Task: estimate the r2SCAN on PBEsol geometries result for amorphous-phase TiAl (rapidly cooled from the liquid state) (remark: a learned potential made the glass).
Answer: rough fraction of the site-projected N(EF) on Ti sites 96 % and rough fraction of the site-projected N(EF) on Al sites 4 %

Q: What does r2SCAN on PBEsol geometries give for randomly placed H atoms on N sites in Mo2N (I41/amd) (3.1 per 100 lattice sites, or 9% of the N sites) (remark: the perfect host distorts too; even the perfect host changes shape in PBEsol, so it may not keep this structure)?
A: The approximate percentage of the projected density of states at EF on Mo atoms is 96 %, the approximate percentage of the projected density of states at EF on N atoms is 4 % and the approximate percentage of the projected density of states at EF on H atoms is 0.0 %.